First-principles data

AlBrCl3(ads) → AlCl3(ads) + Br(ads) on Al-terminated Al3Ta(110) by harmonic transition-state theory on optB88-vdW//rev-vdW-DF2 (remark: the same calculation in rev-vdW-DF2 missed its lab check on barriers) → log10 of the forward rate coefficient in s⁻¹ at 200 °C 12.0, log10 of the forward rate coefficient in s⁻¹ at 300 °C 12.1, log10 of the forward rate coefficient in s⁻¹ at 400 °C 12.1, base-10 logarithm of the per-site reverse rate constant in s⁻¹ at 300 °C and unit coverages 9.0
gas-phase dissociative electron attachment e⁻ + Mo(iPrCp)2H → Mo(iPrCp)2 + H⁻ by B2GP-PLYP-D3(BJ)//ωB97X-D3(BJ) (remark: not checked against measurements) → thermodynamic energy threshold E_thr at 0 K 2.19 eV
gas-phase dissociative electron attachment e⁻ + YHEt2 → YHEt⁻ + C2H5 by r²SCAN-D4//ωB97X-D3(BJ) (remark: not checked against measurements) → thermodynamic energy threshold E_thr at 0 K 1.94 eV
NH3-induced Ge-Ge bond breaking in Ge(GeH3)(OH)2-GeH3 (a germanium cluster model) in water, microsolvated by 3 additional H2O, c(etchant) = 1 mol/L, direct path without an adduct by LC-ωPBE-D3(BJ)/SMD//B3LYP-D4 (remark: this method missed its lab check) → G(reactant complex) − G(separated reactants) at 25 °C 20.2 kJ/mol, TS1 Gibbs energy minus the sum of the isolated reactant Gibbs energies (Ge-N formation, Ge-Ge scission, T = 25 °C) 135.7 kJ/mol, ΔG(INT) relative to isolated reactants (bond cleaved, new group on central atom, T = 25 °C) 131.7 kJ/mol, ΔG‡(TS2, H transfer) measured from the separated reactants at 25 °C 135.3 kJ/mol, G_rel of the product complex (25 °C, reference: infinitely separated reactants) 26.7 kJ/mol
a-InGaZnO (In:Ga:Zn = 1:3:2), O atom (of a hydroxyl; neighbours Ga at 1.84 Å (which has 4 O), In at 2.17 Å (6 O); H at 0.997 Å; 1.0 Å from the defect) at interstitial H (charge +1; as a hydroxyl; nearest metals Zn at 2.4 Å, Ga at 2.4 Å, In at 2.7 Å, Zn at 3.1 Å and In at 3.1 Å) by r2SCAN (remark: such values missed their lab check; a learned potential made the glass; the sign means little, as η is near 1) → C_Q (e²qQ/h) of ¹⁷O -4.54 MHz, η_Q 0.87
the Σ3 (77-2)/(1 1 10)[1-10] asymmetric tilt grain boundary in bcc W by r2SCAN (remark: this method missed its lab check) → interfacial energy of the grain boundary 1.971 J/m², area-normalised excess volume 0.22 Å
Si(SiH3)F2(g) dissociating to SiF2(g) and SiH3(g) by r²SCAN-D4//ωB97X-D3(BJ) (remark: not checked against measurements) → BDE(0 K) 1.38 eV
W on Ti's site in amorphous Ti42C17N41, mean over sites by RPBE on r²SCAN geometries (remark: not checked against measurements; a learned potential made the glass) → E_f of the substitutional defect relative to bulk W and bulk Ti 2.24 eV
4H-SiC, C vacancy adjacent to the C vacancy (VC–VC), 4H polytype, charge +1, spin 1/2, on the hexagonal site of C and the quasi-cubic site of C, about Cs symmetry, nucleus: C with 4 Si at 1.87 to 2.03 Å, 3.43 Å from the atom with the most spin, mean of 2 alike by HSE06 → ¹³C hyperfine tensor eigenvalue with the smallest absolute value 29.0 MHz, principal ¹³C hyperfine coupling constant of intermediate magnitude 29.4 MHz, largest-magnitude principal component of the carbon-13 HFC tensor 42.7 MHz, core contribution to A_iso(¹³C) -4.43 MHz
gaseous Co(CO)2, name: dicarbonylcobalt by ωB97M-V//ωB97X-D3(BJ) → energy of the relaxed cation relative to the cation at the neutral geometry -0.31 eV
atomic chlorine (one atom) on a pristine freestanding monolayer h-BN nanosheet by rev-vdW-DF2 on r²SCAN+rVV10 geometries (remark: r2SCAN+rVV10 missed the one such barrier measured; bonds of the sheet break open; the atom probably desorbs more easily than it passes; partly strain, at r2SCAN+rVV10's lattice constant) → sheet-crossing barrier E_b referenced to the landing site 8.99 eV
amorphous In-Ga oxide (In:Ga = 2:1), Ga atom (bonded to 5 O; 3.74 Å from the defect) at an O vacancy holding two H (charge +2; as one H on metal and a hydroxyl; the missing O was bonded to 3 In and 1 Ga; nearest metals In at 2.1 Å, Ga at 2.1 Å, In at 2.4 Å, In at 2.6 Å and In at 3.3 Å) by r2SCAN (remark: such values missed their lab check; a learned potential made the glass) → ⁷¹Ga C_Q -13.9 MHz, η_Q 0.52
B-Nb2O5 [C2/c], C dopant on a Nb site (CNb) by DD-RSH-CAM → C–O nearest-neighbour bond length for charge +3 1.26 Å, distance of the C atom from the lattice site, charge +3 1.64 Å, C–O nearest-neighbour bond length for charge -1 1.22 Å, distance of the C atom from the lattice site, charge -1 1.20 Å
gaseous Hf(OEt)3⁻, singlet, anion of: triethoxohafnium by ωB97X-D3(BJ) → zero-point energy 5.674 eV
Sr3Ge2N2 [P21/m], after r2SCAN structural relaxation, unit cell with b < a < c by PBEsol + Boltzmann transport with a constant mean free path (remark: the same calculation in r2SCAN missed its lab check; so anisotropic that a polycrystal's value can lie far from the mean; numerically unsure, as it hardly conducts in one direction) → low-field ordinary Hall constant at 295 K, averaged over field directions (positive if hole-like) 1.83 ×10⁻¹⁰ m³/C
Ba-substituted perovskite SrTiO3 (1 Ba on Sr sites per 4 formula units), (001) film clamped to the lattice of SrMoO3, space group Pmm2, pseudocubic axes a ≤ b by PBEsol (remark: the same calculation in r2SCAN+rVV10 missed its lab check; for one orientation of the dopants; the cell is polar, so this may be a frozen ferroelectric's response; its symmetry isn't settled; r2SCAN+rVV10 missed a lab check of how strain shifts anatase's soft mode; omits the quantum motion that keeps real SrTiO3 non-polar) → wavenumber of the soft transverse optical phonon polarised along a 95 1/cm, soft-mode frequency (E ∥ b) 95 1/cm, soft-mode frequency (E ∥ c) 85 1/cm, soft-mode fraction of the ionic dielectric constant along a 0.11, Δε_soft/ε_ion along b 0.11, ratio of the soft-mode dielectric strength to the ionic permittivity along c 0.76
reaction Ti(NH2)CpCl3* → Ti(NH2)CpCl2* + Cl* on N/Ti-terminated TiN(100) by RPBE//rev-vdW-DF2 (remark: this method puts whole depositions too far uphill) → Δ_rE for separately adsorbed species 0.24 eV
Ca6Ag16N [Im-3m], r2SCAN-relaxed structure by PBEsol → average Fermi velocity 5.32 ×10⁵ m/s
surface reaction AlH2(N(CH3)3)(ads) → AlH2(ads) + N(CH3)3(ads) on Cu(111) by non-spin-polarized r²SCAN+rVV10//rev-vdW-DF2 in VASP (remark: the same calculation in rev-vdW-DF2 missed its lab check; these minima needn't be the lowest) → intrinsic forward barrier from the minimum immediately before the transition state 0.839 eV, reverse barrier from the local minimum just after the transition state 0.202 eV
hydroxylated monoclinic HfO2(-111), with 2.3 terminal OH and 2.3 bridging OH per nm², reaction O-H* + SiCl4 → O-SiCl3* + HCl (first ligand exchange), 1.31 nm² cell by ωB97M-V//r²SCAN+rVV10 (remark: not checked against measurements) → energy change on going from the separated reactants to the separated products -1.38 eV, product-complex energy relative to the separated reactants (products adsorbed, not yet desorbed) -1.65 eV, E_des of the gaseous product 0.26 eV
the aqueous equilibrium [Ge(OH)5]⁻ + C6H8O7 ⇌ [Ge(C6H5O7)(OH)2(H2O)]⁻ + 2 H2O, ligand, in any protonation state: citrate by r²SCAN-D4/SMD//B3LYP-D4 with 12 explicit outer waters (remark: not checked against measurements, and ωB97M-V/SMD's mean absolute error on binding constants is 1.8 log units) → log_10 K (25 °C) 11.3
gas-phase ion-pair formation e⁻ + NbMe4 → NbMe3⁺ + CH3⁻ + e⁻ by PBE0-D3(BJ)//ωB97X-D3(BJ) (remark: not checked against measurements) → thermodynamic energy threshold E_thr at 0 K 9.26 eV
reaction Rh(C2H4)(Cp)* → Rh(Cp)* + C2H4* on Si-terminated MnP-type RhSi(011) (axes b < a < c) by harmonic transition-state theory on rev-vdW-DF2 (remark: this method missed its lab check on barriers) → log10 of the forward rate coefficient in s⁻¹ at 200 °C 8.4, log10 of the forward rate coefficient in s⁻¹ at 300 °C 9.4, log10 of the forward rate coefficient in s⁻¹ at 400 °C 10.1, base-10 logarithm of the per-site reverse rate constant in s⁻¹ at 300 °C and unit coverages 3.7
reaction H2O2 + SiF(OH)(SiH3)2 → H2O + SiF(OH)(SiH3)(OSiH3) in aqueous solution, 1 mol dm⁻³ in pure water, undissociated forms, no explicit solvent by ωB97M-V/C-PCM//B3LYP-D4 (remark: checked against only a few measurements) → free energy of reaction ΔG_r (T = 25 °C) -549.8 kJ/mol
reaction Ni(CH2CHCH2)(Cp)* + O* → Ni(cyclo[CCHCHCHCH])(CH2CHCH2)* + OH* on Ni(111) by r²SCAN+rVV10//rev-vdW-DF2 (remark: the same calculation in rev-vdW-DF2 missed its lab check; a lower minimum lies just before the saddle) → reaction barrier referenced to the separately adsorbed reactants 0.86 eV
the gas-phase reaction FeI3 → FeI2 + I by a collision-limit estimate on ωB97M-V//PBE0-D3(BJ) (remark: not checked against measurements; unsure, as CCSD(T) disagrees) → log10 of the upper limit to the high-pressure-limit rate constant (s⁻¹) at 200 °C 6.3, log10 of the upper limit to the high-pressure-limit rate constant (s⁻¹) at 300 °C 7.9, log10 of the upper limit to the high-pressure-limit rate constant (s⁻¹) at 400 °C 9.1
NiAl [Pm-3m], no deviation from stoichiometry by r²SCAN + transition-state theory with r²SCAN vibrations (remark: this method missed its lab check on diffusion in compounds; a lower path may exist) → -d ln D/d(1/k_BT) at 300 °C, D being the net-transport (not tracer) diffusivity of Al 3.39 eV, log10 of the mass-transport (non-tracer) diffusion coefficient of Al in cm²/s at 100 °C -46.6, log10 of the mass-transport (non-tracer) diffusion coefficient of Al in cm²/s at 300 °C -30.6, log10 of the mass-transport (non-tracer) diffusion coefficient of Al in cm²/s at 400 °C -26.2, pre-exponential factor of the net-transport (not tracer) diffusion coefficient of Al 0.1 cm²/s, activation volume ΔV* of the net-transport diffusion coefficient of Al (not the tracer coefficient) 1.31 atomic volumes
the gas-phase dissociative ionization e⁻ + SiMe3(dmae) → SiMe3 + dmae⁺ (rearranged) + 2 e⁻, dmae: 2-dimethylaminoethoxo by B2GP-PLYP-D3(BJ)//ωB97X-D3(BJ) (remark: not checked against measurements) → thermodynamic energy threshold E_thr at 0 K 9.81 eV
Pt(MeCp)Me3 adsorbed on bare CoSi2(111), ending in a Si-Co-Si trilayer, molecular adsorbate, areal density 0.91 nm⁻² by r²SCAN+rVV10 → sum of the net atomic Bader charges over the adsorbate 0.10 e, adsorption-induced work function change -1.44 eV
gaseous Mo(iPrCp)2H2⁺, doublet, cation of: dihydridobis(isopropylcyclopentadienyl)molybdenum by ωB97X-D3(BJ) → largest H-Mo-iPrCp angle 102 degrees, iPrCp-Mo-iPrCp angle 152 degrees
Ba-substituted perovskite SrTiO3 (4 Ba on Sr sites per 8 formula units), one quasi-random cell, (001) film clamped to the lattice of SrMoO3, space group Cc, pseudocubic axes a ≤ b, single domain at 0 K and fixed strain by LDA (remark: the same calculation in r2SCAN+rVV10 missed its lab check; for one orientation of the dopants; the cell is polar, so this may be a frozen ferroelectric's response; r2SCAN+rVV10 missed a lab check of how strain shifts anatase's soft mode; omits the quantum motion that keeps real SrTiO3 non-polar) → induced out-of-plane polarisation at a field of 1 MV/cm, in the softer sense 19.99 μC/cm2, stored energy density at an out-of-plane field of 1 MV/cm in the softer direction 6.37 J/cm³
wurtzite AlN [P63mc], native N interstitial (N_{i}), net charge 0, electron spin 1/2, roughly Cs local symmetry by PBEsol on HSE06 geometries → spin population summed over all Al atoms 0.08 electrons, spin population summed over all N atoms 0.92 electrons